DFT results

The band of the Si-O stretch of OH bonded to Si (mixed with the motion of the slab's own bonds; the lower in wavenumber of 2 such; 3 modes per cell) at the reacting site after the step O-SiMe3* + MoO2Cl2 → O-MoO2Cl* + SiMe3Cl (earlier: SiMe3(NMe2) binds at O-H and loses NMe2 as HNMe2) on SiO₂(101) (α-cristobalite, 4.9 single silanols/nm²) (1.6 nm² surface cell) was studied in PBEsol (remark: not checked against measurements; the product may have lower forms), where its IR band intensity per simulation cell (electric field along the surface normal) equals 180 km/mol.
The band of the C-H stretch of CH3 bonded to Mo and Si (the 2nd highest in wavenumber of 3 such; one mode per cell) at the reacting site after the step SiHMe3 → SiMe3* + H* on bare Mo(110) (1.1 nm² cell) was studied in r²SCAN+rVV10 (remark: not checked against measurements; the product may have lower forms), where its IR band intensity per simulation cell (electric field along the surface normal) equals 0.7 km/mol.
The band of the rock of CH3 bonded to N (mixed with the antisymmetric deformation of CH3 bonded to N; the highest in wavenumber of 3 such; 4 modes per cell) at the reacting site after the step Hf(NMe2)4 → Hf(NMe2)3* + NMe2* on bare Al(111) (1.1 nm² cell) was studied in rev-vdW-DF2 (remark: not checked against measurements; the product may have lower forms), where its IR band intensity per simulation cell (electric field along the surface normal) equals 11 km/mol.
The band of the rock of NH2 bonded to Si (the lower in wavenumber of 2 such; 2 modes per cell) at the reacting site after the step N-H* + MoCl5 → N-MoCl4* + HCl on β-Si₃N₄(0001) with 6.0 NH₂/nm² and 6.0 NH/nm² (1.5 nm² surface cell) was studied in r²SCAN+rVV10 (remark: not checked against measurements; other bonds also changed, which the equation doesn't show; the product may have lower forms), where its IR band intensity per simulation cell (electric field along the surface normal) equals 1.7 km/mol.
Within PBEsol, the band of the Si-H stretch of SiH bonded to three Si (2 modes per cell) beside the reacting site before the step SiH2Cl2(g) → SiH2Cl* + Cl* (at two bonded surface atoms (bare Si and bare Si)) on otherwise H-covered Si(110) (1.3 nm² cell) (remark: not checked against measurements; rough, from few k-points) is found to have an infrared band strength per cell, summed over the two in-plane axes of 150 km/mol.
Within r²SCAN+rVV10, the band of the bend of OH bonded to two Ir (mixed with the bend of CH bonded to two C and Ru; the higher in wavenumber of 2 such; one mode per cell) at the reacting site after the step RuCp2 → C10H9Ru* + H* (RuCp2 dissociates at a C-H bond of a ring) on Ir(111), with a quarter layer of O in fcc hollows (2×2) (1.0 nm² cell) (remark: not checked against measurements; the product may have lower forms) is found to have an IR band intensity per simulation cell (electric field along the surface normal) of 3.5 km/mol.
The band of the bend of CH bonded to two C (the 6th highest in wavenumber of 9 such; one mode per cell) at the reacting site after the step O-H* + SiPh(OMe)3 → O-SiPh(OMe)2* + MeOH on OH-terminated α-Al₂O₃(0001) with 15.3 bridging OH nm⁻² (1.4 nm² surface cell) was studied in PBEsol (remark: not checked against measurements; the product may have lower forms; rough, from few k-points), where its infrared band strength per cell, summed over the two in-plane axes equals 3.0 km/mol.
The band of the antisymmetric Si-Cl stretch of Cl bonded to Si (2 modes per cell) at the reacting site after the step O-H* + O-Si(SiCl3)Cl2* → (O)2Si(SiCl3)Cl* + HCl (earlier: Si2Cl6 binds at O-H and loses Cl as HCl; SiCl3 = trichlorosilyl) on amorphous InGaZnO₄ with 6.9 OH/nm² (1.2 nm² surface cell) was studied in PBEsol (remark: not checked against measurements; one small patch, and a learned potential made the glass; another conformer than in r2SCAN+rVV10; a dipole slope is far from the other methods'; the product may have lower forms), where its IR band intensity per simulation cell (electric field along the surface normal) equals 7.5 km/mol.
Within r²SCAN+rVV10, the band of the symmetric C-H stretch of CH3 bonded to three Rh (one mode per cell) at the reacting site after the step InMe3 → InMe2* + Me* on clean (111) surface of rhodium (1.0 nm² surface cell) (remark: not checked against measurements; the product may have lower forms) is found to have an IR band intensity per simulation cell (electric field along the surface normal) of 0.0 km/mol.
Within rev-vdW-DF2, the band of the bend of OH bonded to Si (mixed with the Si-O stretch of OH bonded to Si; 2 modes per cell) at the reacting site after the step O-H* + HfCl4 → O-HfCl3* + HCl on Si₀.₅Ge₀.₅(100) with OH at each dimer's Si site and H at its Ge site, arranged on alternate sides of the dimer row (1.2 nm² surface cell) (remark: not checked against measurements; one random arrangement of the alloy; the product may have lower forms) is found to have an IR band intensity per simulation cell (electric field along the surface normal) of 70 km/mol.
Within rev-vdW-DF2, the band of the Hf-O stretch of O bonded to two Hf (mixed with the antisymmetric Hf-O stretch of O bonded to four Hf; one mode per cell) at the reacting site after the step O-H* + Hf(OMe)4 → O-Hf(OMe)3* + MeOH on hydroxylated m-HfO₂(1̄11) with 2.3 terminal and 2.3 bridging OH groups per nm² (1.3 nm² surface cell) (remark: not checked against measurements; the product may have lower forms) is found to have an IR band intensity per simulation cell (electric field along the surface normal) of 39 km/mol.
The band of the O-H stretch of OH bonded to Si (one mode per cell) on amorphous Si2N2O with 1.7 NH2, 3.4 OH and 3.4 NH per nm² (1.2 nm² cell) was studied in PBEsol (remark: not checked against measurements; one small patch, and a learned potential made the glass; rough, from few k-points), where its infrared band strength per cell, summed over the two in-plane axes equals 210 km/mol.